Calculated properties

## Sn4SiGe3 (space group R3m)
WC results
density of states within about 0.2 eV of the Fermi energy: 0.114 states/eV per atom